Calculated properties

rev-vdW-DF2 run on CH3 adsorbed on Ru(10-15) precovered with 1.2 dmbd per nm², 1.69 nm² cell, dmbd: 2,3-dimethylbutadiene finished: closest C(ads)–Ru(surf) contact = 2.15 Å, maximum C-H bond length within the adsorbate = 1.15 Å